compound, symmetry, system, theory, remark, result
β-cobalt metal, -, "(0 0 1) surface plane, thickness t = 5.2 Å", LDA, -, magnetization M 1.7 Bohr magnetons per atom
monoclinic CdAuP3, No. 12, -, PBEsol, -, density ρ 6.747 g/cc; ⟨dNN⟩ 2.327 Å; lattice parameter a 6.270 Å; length of lattice vector b 14.76 Å; c 4.848 Å; angle between the a and c axes of the conventional cell 118.0 °
Pb3S2Se, P-1, "As substituting for S (site 3 of 3), 1 in 12", PBE, -, calculated maximum bandgap in the neighbourhood of the Fermi energy 0.304 eV; calculated electronic gap between occupied and empty levels 0.000 eV
orthorhombic Cd3FeO4, No. 69, -, PBE, not the ground state; doubtful: the cell and its end members may not have kept one structure, mixing energy relative to FeO and CdO in the P42/mmc structure -41.24 meV per atom
monoclinic Au5CuSn6, No. 12, "point defect Ag_{Au} (site 1 of 3), on 1 of 15 sublattice sites", PBEsol, -, density of states within about 0.4 eV of the Fermi energy 0.398 states/eV per atom
monoclinic ordered Si0.25Ge0.75O2, No. 5, -, PBE, -, density ρ 3.325 g/cc; ⟨dNN⟩ 1.709 Å; lattice parameter a 7.205 Å; length of lattice vector b 7.196 Å; c 7.203 Å; angle between the a and c axes of the conventional cell 90.10 °
trigonal ZrAsBr, No. 156, "isolated sheet, thickness of 3 layers", PET-OMAD-S+D3(BJ) (machine-learned potential), -, energy of cleavage 0.7 J/m^2
Pb2SSe, R-3m, "(11-20) surface, 8.6 Å film", PBEsol, doubtful: it includes the strain energy of another functional's geometry, surface energy per unit area 0.4 J/m^2
trigonal Sn3SSe2, No. 164, "point defect Va_{S}×, 24-atom supercell, elemental reference states", rev-vdW-DF2, doubtful: it includes the strain energy of another functional's geometry, formation enthalpy 2.1 eV
Ca2Zn2S3Se, P3m1, "(11-20) surface, 6.3 Å film", HSE06@PBE, -, calculated band gap 3.4 eV
Ru2Rh, C2/m, -, PBEsol, -, volume 13 Å3/atom
zircon-type BNbO4, -, -, PBE, doubtful, CBM effective mass 5.90 m₀